When substitutional phosphorus on the antimony site (P$_{Sb}$) (next to 4 In) in In$_3$AlAs$_2$Sb$_2$ (Pmm2) (sublattice concentration 1/8) is calculated with DFT-r2SCAN, the length of lattice vector a is 4.362 Å, the b lattice parameter is 4.389 Å, the c is 12.37 Å, the doped-site bond distance d$_{avg}$, averaged over the 4 nearest neighbours is 2.583 Å and the volume change per atom is -1.972 %.
We ran DFT-r2SCAN on Si substituting for C in Ti3C2As (P63/mmc) (1 in 16) and found that its length of lattice vector a is 3.196 Å, its c is 16.91 Å, its doped-site bond distance d$_{avg}$, averaged over the 6 nearest neighbours is 2.347 Å and its volume change per atom is 2.255 %.
When Sn substituting for Sb (next to 6 Se) in ScSbSe2Te (P1) (1 in 6) is calculated with rVV10, the length of lattice vector a is 4.048 Å, the b lattice parameter is 7.151 Å, the c is 10.09 Å, the doped-site bond distance d$_{avg}$, averaged over the 6 nearest neighbours is 2.935 Å and the volume change per atom is -0.374 %.
We ran DFT-r2SCAN on Ba$_2$CaAl$_2$As$_4$ (P$\bar{1}$) and found that its length of lattice vector a is 4.146 Å, its b lattice parameter is 7.810 Å and its c is 8.272 Å.
When Ba8Mg (I4/mmm) is calculated with DFT-r2SCAN, the length of lattice vector a is 14.55 Å and the c is 5.005 Å.
We ran DFT-r2SCAN on La$_2$IrGe$_3$ (Fmmm) and found that its length of lattice vector a is 8.584 Å, its b lattice parameter is 8.724 Å and its c is 14.76 Å.
We ran DFT-r2SCAN on substitutional silicon on the germanium site (Si$_{Ge}$) (9-fold site) in ScNi$_6$Ge$_4$ (P$\bar{6}$m2) (sublattice concentration 1/12) and found that its length of lattice vector a is 6.728 Å, its c is 3.633 Å, its doped-site bond distance d$_{avg}$, averaged over the 9 nearest neighbours is 2.316 Å and its volume change per atom is -0.746 %.
When Zn$_2$SnGeAs$_4$ (I$\bar{4}$) is calculated with DFT-HSE06, the length of lattice vector a is 5.792 Å, the c is 11.51 Å, the crystal density is 5.348 g cm⁻³, the ⟨d$_{NN}$⟩ is 2.477 Å and the minimum nearest-neighbour distance is 2.450 Å.